Calculations on monoclinic (P21/c) ZrO2 with Be on 3.12% of the cation sites and compensating vacancies on 1.56% of the O sites (clamped to the polar phase's (001) plane at +2% biaxial strain, in its own lowest orientation, one quasi-random Zr31BeO63 cell) with PBEsol (remark: not checked against measurements) yield a short lattice constant of the pseudocubic cell of 5.124 Å, a b_pc (a_pc ≤ b_pc ≤ c_pc) of 5.170 Å and a longest pseudocubic lattice constant of 5.358 Å.
Calculations on tetragonal (P42/nmc) ZrO2 with Y on 6.25% of the cation sites and compensating vacancies on 1.56% of the O sites, with the dopants filling adjacent cation planes in turn, normal to the polar phase's b axis (stress-free, Zr30Y2O63 cell) with PBEsol yield a short lattice constant of the pseudocubic cell of 5.087 Å, a b_pc (a_pc ≤ b_pc ≤ c_pc) of 5.089 Å and a longest pseudocubic lattice constant of 5.163 Å.
With r2SCAN+rVV10, we obtain for germanium-doped Hf0.5Zr0.5O2, antipolar orthorhombic phase (Pbca), dopant concentration 6.25% of cation sites (clamped to the polar phase's (001) plane at +2% biaxial strain, in its own lowest orientation, one quasi-random Hf15Zr15Ge2O64 cell) (remark: not checked against measurements) a short lattice constant of the pseudocubic cell of 4.910 Å, a b_pc (a_pc ≤ b_pc ≤ c_pc) of 5.118 Å and a longest pseudocubic lattice constant of 5.383 Å.
With r2SCAN, we obtain for indium and niobium co-doped ZrO2, antipolar orthorhombic phase (Pbca), at 3.12% and 3.12% of cation sites, respectively (stress-free, one quasi-random Zr30InNbO64 cell) (remark: not checked against measurements) a short lattice constant of the pseudocubic cell of 5.041 Å, a b_pc (a_pc ≤ b_pc ≤ c_pc) of 5.097 Å and a longest pseudocubic lattice constant of 5.266 Å.
Calculations on germanium-doped ZrO2, antipolar orthorhombic phase (Pbca), dopant concentration 6.25% of cation sites (clamped to the polar phase's (111) plane at -1% biaxial strain, in its own lowest orientation, one quasi-random Zr30Ge2O64 cell) with r2SCAN (remark: not checked against measurements) yield a short lattice constant of the pseudocubic cell of 5.028 Å, a b_pc (a_pc ≤ b_pc ≤ c_pc) of 5.067 Å and a longest pseudocubic lattice constant of 5.252 Å.
With r2SCAN+rVV10, we obtain for antipolar orthorhombic (Pbca) ZrO2 with Ce on 12.5% of the cation sites, with the dopants filling adjacent cation planes in turn, normal to the polar phase's a axis (stress-free, Zr28Ce4O64 cell) a short lattice constant of the pseudocubic cell of 5.085 Å, a b_pc (a_pc ≤ b_pc ≤ c_pc) of 5.127 Å and a longest pseudocubic lattice constant of 5.302 Å.
With r2SCAN+rVV10, we obtain for P42/nmc-phase Hf0.5Zr0.5O2 whose cation sites are 6.25% Gd and whose anion sites are 3.12% F (stress-free, one quasi-random Hf15Zr15Gd2O62F2 cell) (remark: not checked against measurements) a short lattice constant of the pseudocubic cell of 5.091 Å, a b_pc (a_pc ≤ b_pc ≤ c_pc) of 5.102 Å and a longest pseudocubic lattice constant of 5.205 Å.
Calculations on ZrO2 in the centrosymmetric, antipolar orthorhombic Pbca structure (clamped to the polar phase's (111) plane at 0% biaxial strain, in its own lowest orientation) with r2SCAN+rVV10 (remark: not checked against measurements) yield a short lattice constant of the pseudocubic cell of 5.043 Å, a b_pc (a_pc ≤ b_pc ≤ c_pc) of 5.084 Å and a longest pseudocubic lattice constant of 5.265 Å.
With PBEsol, we obtain for Lu-doped, O-deficient tetragonal ZrO2 (P42/nmc) with Lu on 6.25% of cation sites and compensating vacancies on 1.56% of O sites (stress-free, one quasi-random Zr30Lu2O63 cell) (remark: not checked against measurements) a short lattice constant of the pseudocubic cell of 5.079 Å, a b_pc (a_pc ≤ b_pc ≤ c_pc) of 5.083 Å and a longest pseudocubic lattice constant of 5.157 Å.
With r2SCAN, we obtain for monoclinic (P21/c) Hf0.5Zr0.5O2 with Ce on 6.25% of the cation sites (clamped to the polar phase's (001) plane at -3% biaxial strain, in its own lowest orientation, one quasi-random Hf15Zr15Ce2O64 cell) (remark: not checked against measurements) a short lattice constant of the pseudocubic cell of 4.926 Å, a b_pc (a_pc ≤ b_pc ≤ c_pc) of 5.127 Å and a longest pseudocubic lattice constant of 5.472 Å.
Calculations on antipolar orthorhombic (Pbca) ZrO2 doped with 6.25 cat.% Sc, charge-compensated by oxygen vacancies on 1.56% of the O sites (clamped to the polar phase's (111) plane at -3% biaxial strain, in its own lowest orientation, one quasi-random Zr30Sc2O63 cell) with LDA (remark: not checked against measurements) yield a short lattice constant of the pseudocubic cell of 4.943 Å, a b_pc (a_pc ≤ b_pc ≤ c_pc) of 4.989 Å and a longest pseudocubic lattice constant of 5.139 Å.
With LDA, we obtain for In-doped, O-deficient tetragonal HfO2 (P42/nmc) with In on 6.25% of cation sites and compensating vacancies on 1.56% of O sites (clamped to the polar phase's (111) plane at -2% biaxial strain, in its own lowest orientation, one quasi-random Hf30In2O63 cell) (remark: not checked against measurements; the tetragonal cell is distorted, and is tetragonal only on average) a short lattice constant of the pseudocubic cell of 5.071 Å, a b_pc (a_pc ≤ b_pc ≤ c_pc) of 5.072 Å and a longest pseudocubic lattice constant of 5.183 Å.